Calculated properties

## gas-phase reaction of (η5-C5H5)Rh(CO)2 with HBr to form RhBr(CO)$_{2}$ and C5H6
r2SCAN-D4//ωB97X-D3(BJ) results
remark: the same calculation in ωB97M-V missed its lab check on activation energies; the saddle lies below the separated products; a lower saddle may exist
singlet TS enthalpy relative to isolated reactants (T = 298 K): 74.5 kJ/mol

## the gas-phase ligand exchange Ti(N(CH3)2)4 + Al(CH3)2Cl → Ti(N(CH3)2)3Cl + Al(N(CH3)2)(CH3)2
ωB97M-V//ωB97X-D3(BJ) results
remark: not checked against measurements; the saddle lies below the separated products; a lower saddle may exist
singlet TS enthalpy relative to isolated reactants (T = 298 K): -77.0 kJ/mol

## gas-phase abstraction Si(CH3)3(N(CH3)2) + CF3 → Si(CH2)(CH3)2(N(CH3)2) + CHF3
PW6B95-D3(BJ)//ωB97X-D3(BJ) results
remark: the same calculation in ωB97M-V missed its lab check on activation energies
Δ‡H at 298 K (doublet PES, referenced to separated reactants): 27.1 kJ/mol

## the gas-phase abstraction Al(CH3CH(CH3)O)(CH3)2 + H → Al(CH3CH(CH3)O)(CH2)(CH3) + H2
CCSD(T)//ωB97X-D3(BJ) results
remark: the same calculation in ωB97M-V missed its lab check on activation energies
Δ‡H at 298 K (doublet PES, referenced to separated reactants): 30.4 kJ/mol

## gas-phase ligand transfer Sb(N(CH$_{3}$)$_{2}$)3 + BH$_{3}$ -> SbH(N(CH$_{3}$)$_{2}$)2 + BH$_{2}$N(CH$_{3}$)$_{2}$
PBE0-D3(BJ)//ωB97X-D3(BJ) results
remark: not checked against measurements
singlet TS enthalpy relative to isolated reactants (T = 298 K): -119.9 kJ/mol

## the gas-phase abstraction Rh(EtCp)(chd) + H → Rh(cyclo[CH2CHCHCHCHCH])(EtCp) + H2, chd: 1,3-cyclohexadiene
PW6B95-D3(BJ)//ωB97X-D3(BJ) results
remark: the same calculation in ωB97M-V missed its lab check on activation energies
Δ‡H at 298 K (doublet PES, referenced to separated reactants): -0.8 kJ/mol

## gas-phase reaction WF$_{3}$I$_{3}$ + HI → WF$_{2}$I$_{4}$ + HF
PW6B95-D3(BJ)//ωB97X-D3(BJ) results
remark: the same calculation in ωB97M-V missed its lab check on activation energies
singlet TS enthalpy relative to isolated reactants (T = 298 K): 68.0 kJ/mol

## the gas-phase protolysis SiHF2CH3 + HF → SiHF3 + CH4
r2SCAN-D4//ωB97X-D3(BJ) results
remark: the same calculation in ωB97M-V missed its lab check on activation energies
singlet TS enthalpy relative to isolated reactants (T = 298 K): 109.4 kJ/mol

## the gas-phase silylation Ni(Me-amd)2 + SiH4 → Ni(Me-amd)(SiH3) + HMe-amd, HMe-amd: N,N'-dimethylacetamidine, Me-amd: N,N'-dimethylacetamidinate
PW6B95-D3(BJ)//ωB97X-D3(BJ) results
remark: not checked against measurements; the saddle lies below the separated products; part of the path wasn't followed, so the barrier may be higher
singlet TS enthalpy relative to isolated reactants (T = 298 K): 70.6 kJ/mol

## gas-phase reaction MoH2Cp2 + C6H5OH → MoH2(OC6H5)Cp + CpH, second reactant: a molecular model of a phenolic hydroxyl; surface modeled: an oxidised carbon mask, or a resist
PW6B95-D3(BJ)//ωB97X-D3(BJ) results
remark: not checked against measurements; part of the path wasn't followed, so the barrier may be higher
singlet TS enthalpy relative to isolated reactants (T = 298 K): 167.0 kJ/mol

## formation of MoH(OH)Br$_{4}$ from MoBr$_{4}$ and H$_{2}$O by gas-phase oxidative addition
PW6B95-D3(BJ)//ωB97X-D3(BJ) results
remark: the same calculation in ωB97M-V missed its lab check on activation energies; a lower saddle may exist
singlet TS enthalpy relative to isolated reactants (T = 298 K): 202.1 kJ/mol

## gas-phase protolysis Ni(EtCp)2 + N2H4 → Ni(NH2NH)(EtCp) + EtCpH, EtCpH: 1-ethylcyclopentadiene
ωB97M-V//ωB97X-D3(BJ) results
remark: this method missed its lab check on activation energies
TS enthalpy relative to isolated reactants (triplet surface, T = 298 K): 121.4 kJ/mol

## gas-phase reaction Zr(CH$_{3}$O)Cl$_{3}$ + CH$_{3}$OH → Zr(CH$_{3}$O)$_{2}$Cl$_{2}$ + HCl
CCSD(T)//ωB97X-D3(BJ) results
remark: the same calculation in ωB97M-V missed its lab check on activation energies; the saddle lies below the separated products; its basis overbinds saddles with such heavy atoms, so the barrier is probably too low
singlet TS enthalpy relative to isolated reactants (T = 298 K): 2.7 kJ/mol

## protonolysis reaction AlCl3(g) + PH3(g) → Al(PH2)Cl2(g) + HCl(g)
r2SCAN-D4//ωB97X-D3(BJ) results
remark: the same calculation in ωB97M-V missed its lab check on activation energies; the saddle lies below the separated products
singlet TS enthalpy relative to isolated reactants (T = 298 K): 70.3 kJ/mol

## gas-phase protolysis Ru(C2H5)Cp(CO)2 + HBr → Ru(C$_{2}$H$_{5}$)Br(CO)$_{2}$ + CpH
r2SCAN-D4//ωB97X-D3(BJ) results
remark: the same calculation in ωB97M-V missed its lab check on activation energies
singlet TS enthalpy relative to isolated reactants (T = 298 K): 97.4 kJ/mol

## the gas-phase protolysis WF6 + CH3C(O)OH → W(CH3C(O)O)F5 + HF
PW6B95-D3(BJ)//ωB97X-D3(BJ) (ωB97X-V for some structures) results
remark: the same calculation in ωB97M-V missed its lab check on activation energies
singlet TS enthalpy relative to isolated reactants (T = 298 K): 44.1 kJ/mol

## insertion reaction SiF$_{4}$ + GeH$_{2}$ → GeH$_{2}$FSiF$_{3}$ in the gas phase
PW6B95-D3(BJ)//ωB97X-D3(BJ) results
remark: the same calculation in ωB97M-V missed its lab check on activation energies
singlet TS enthalpy relative to isolated reactants (T = 298 K): 34.0 kJ/mol

## the gas-phase ligand exchange SiH3N(CH3)2 + Ga(CH3)3 → SiH2(CH3)(N(CH3)2) + GaH(CH3)2
r2SCAN-D4//ωB97X-D3(BJ) results
remark: not checked against measurements
singlet TS enthalpy relative to isolated reactants (T = 298 K): 60.0 kJ/mol

## protolysis reaction Ga(CH3)3(g) + (CH3)2NNH2(g) → Ga(CH3N(CH3)NH)(CH3)2(g) + CH4(g)
r2SCAN-D4//ωB97X-D3(BJ) results
remark: the same calculation in ωB97M-V missed its lab check on activation energies
singlet TS enthalpy relative to isolated reactants (T = 298 K): 36.3 kJ/mol

## gas-phase reaction SiBr$_{4}$ + H$_{2}$O$_{2}$ → SiBr$_{3}$OOH + HBr
ωB97M-V//ωB97X-D3(BJ) results
remark: this method missed its lab check on activation energies
singlet TS enthalpy relative to isolated reactants (T = 298 K): 87.8 kJ/mol

## the gas-phase protolysis Ti(CH3O)2F2 + CH3OH → Ti(CH3O)3F + HF
r2SCAN-D4//ωB97X-D3(BJ) results
remark: the same calculation in ωB97M-V missed its lab check on activation energies; the saddle lies below the separated products
singlet TS enthalpy relative to isolated reactants (T = 298 K): 4.7 kJ/mol

## the gas-phase protolysis Ti(N(CH3)2)3Cp + CH3OH → Ti(N(CH3)2)3(CH3O) + CpH
PBE0-D3(BJ)//ωB97X-D3(BJ) results
remark: the same calculation in ωB97M-V missed its lab check on activation energies; part of the path wasn't followed, so the barrier may be higher
singlet TS enthalpy relative to isolated reactants (T = 298 K): 52.6 kJ/mol

## the gas-phase ligand exchange TiHBr3 + SiH4 → TiH2Br2 + SiH3Br
PBE0-D3(BJ)//ωB97X-D3(BJ) results
remark: not checked against measurements; the saddle lies below the separated products
singlet TS enthalpy relative to isolated reactants (T = 298 K): 78.0 kJ/mol

## gas-phase protolysis Rh(CH2CHCH2)3 + CH3C(O)OH → Rh(CH2CHCH2)2(CH3C(O)O) + CH3CHCH2
PW6B95-D3(BJ)//ωB97X-D3(BJ) results
remark: the same calculation in ωB97M-V missed its lab check on activation energies; part of the path wasn't followed, so the barrier may be higher
singlet TS enthalpy relative to isolated reactants (T = 298 K): 55.9 kJ/mol

## gas-phase reaction Sn(CH$_{3}$O)$_{3}$Cl + CH$_{3}$OH → Sn(CH$_{3}$O)$_{4}$ + HCl
PBE0-D3(BJ)//ωB97X-D3(BJ) results
remark: the same calculation in ωB97M-V missed its lab check on activation energies; the saddle lies below the separated products
singlet TS enthalpy relative to isolated reactants (T = 298 K): 35.9 kJ/mol

## gas-phase ligand exchange MoCp2Cl2 + Si2H6 → MoHCp2Cl + SiH3SiH2Cl
PBE0-D3(BJ)//ωB97X-D3(BJ) results
remark: not checked against measurements
singlet TS enthalpy relative to isolated reactants (T = 298 K): 125.5 kJ/mol

## gas-phase reaction SnH(CH$_{3}$)$_{3}$ + H$_{2}$ → SnH$_{2}$(CH$_{3}$)$_{2}$ + CH$_{4}$
ωB97M-V//ωB97X-D3(BJ) results
remark: this method missed its lab check on activation energies
singlet TS enthalpy relative to isolated reactants (T = 298 K): 271.9 kJ/mol

## gas-phase ligand exchange between TiHF$_{3}$ and SiH$_{4}$ to form TiH$_{2}$F$_{2}$ and SiH$_{3}$F
r2SCAN-D4//ωB97X-D3(BJ) results
remark: not checked against measurements; the saddle lies below the separated products
singlet TS enthalpy relative to isolated reactants (T = 298 K): 83.1 kJ/mol

## the gas-phase oxidative addition Ir(hfac)(CO)2 + SiH2Cl2 → Ir(SiH2Cl)(hfac)Cl(CO)2, hfac: hexafluoroacetylacetonate
PBE0-D3(BJ)//ωB97X-D3(BJ) results
remark: the same calculation in ωB97M-V missed its lab check on activation energies
singlet TS enthalpy relative to isolated reactants (T = 298 K): 81.5 kJ/mol

## gas-phase protonolysis WO$_{2}$Cl$_{2}$ + CH$_{3}$C(O)OH → WO$_{2}$(CH$_{3}$C(O)O)Cl + HCl
PBE0-D3(BJ)//ωB97X-D3(BJ) results
remark: the same calculation in ωB97M-V missed its lab check on activation energies; a lower saddle may exist
singlet TS enthalpy relative to isolated reactants (T = 298 K): 23.4 kJ/mol

## oxidative addition reaction RhCl3 + PH3 → RhH(PH2)Cl3 in the gas phase
ωB97M-V//ωB97X-D3(BJ) results
remark: this method missed its lab check on activation energies; a ground state's spin is unsure; spin-contaminated; a lower saddle may exist
singlet TS enthalpy relative to isolated reactants (T = 298 K): -14.6 kJ/mol

## gas-phase abstraction by atomic F from Ni(tmeda)Cl$_{2}$, giving Ni(CH$_{3}$N(CH$_{2}$)CH$_{2}$CH$_{2}$N(CH$_{3}$)CH$_{3}$)Cl$_{2}$ and HF, tmeda: tetramethylethylenediamine
PW6B95-D3(BJ)//ωB97X-D3(BJ) results
remark: the same calculation in ωB97M-V missed its lab check on activation energies; spin-contaminated; part of the path wasn't followed, so the barrier may be higher
Δ‡H at 298 K (doublet PES, referenced to separated reactants): -82.2 kJ/mol